orthorhombic ordered Hf0.5Ti0.5SiO4 (Immm)
functional: PBE+U
remark: doubtful: it includes the strain energy of another functional's geometry
ΔH_mix relative to TiSiO4 (Cmmm) and HfSiO4 (Cmmm): 6.822 meV atom⁻¹

CdHg2Zn2Te5 (Imm2), (010) surface, 8.9 Å film
functional: r²SCAN
specific surface energy: 0.21 J m⁻²

trigonal CSi3 (P3m1), (11-20) slab, 10.1 Å slab
functional: GGA-PBEsol
specific surface energy: 0.63 J m⁻²

Sn4S7Se (R3m), neutral S vacancy (site 3 of 3), 24-atom cell
functional: GGA-PBE
average displacement of first-nearest-neighbor atoms away from the defect site: 0.067 Å
maximum host-atom displacement Δr_max: 0.607 Å

r-BN, nanosheet, 2-layer stack
functional: DFT-LDA
cleaving energy: 0.16 J m⁻²

monoclinic ordered In0.25Ga0.25Al0.5P (Cm), (010) slab, 5.9 Å slab
functional: GGA-PBEsol
calculated minimum direct band gap: 0.501 eV

hexagonal GaVC2 (P6_3mc)
functional: PET-MAD-S 1.6 (machine-learned potential)
Voigt–Reuss–Hill shear modulus: 63.86 GPa
isotropic Young's modulus in the Voigt–Reuss–Hill (VRH) scheme: 169.5 GPa
elastic stiffness coefficient c11: 265.2 GPa
elastic stiffness coefficient c12: 123.9 GPa
elastic stiffness coefficient c13: 104.7 GPa
elastic stiffness coefficient c33: 272.0 GPa

trigonal YbMg2Sb2 (P-3m1)
functional: r2SCAN+D3(BJ)
remark: 4f levels left out
calculated bandgap: 0.97 eV